trigonal CsMnRuO6 [#162] by DFT (r2SCAN) (remark: doubtful) → magnetization M 0.23 μ_B/atom
orthorhombic Sr3MnN3 [#63] by DFT (r2SCAN) → harmonic average of the effective mass of holes over crystal directions 1.063 m_e, maximum local spin moment 1.861 Bohr magnetons